a-InGaZnO$_{4}$ terminated by OH at an areal density of 6.9 nm⁻², band of the O-H stretch of weakly hydrogen-bonded OH bonded to Ga and In (one mode per cell) at the reacting site before the step O-H* + O-SiH3* → (O)2SiH2* + H2 (earlier: SiH3(NiPr2) binds at O-H and loses NiPr2 as HNiPr2), 1.2 nm² cell / rev-vdW-DF2 (remark: not checked against measurements; one small patch, and a learned potential made the glass) / surface-normal component of the infrared intensity per cell: 50 km/mol